Y4GeTe3 (Cmmm), face: (2 0 1) by r²SCAN+rVV10 => surface energy of the most stable (201) termination 0.69 J/m^2, work function of the most stable (201) termination 3.15 eV
Sc4As3S (Cmmm), face: (2 0 1) by r²SCAN => surface energy of the most stable (201) termination 0.68 J/m^2, work function of the most stable (201) termination 3.67 eV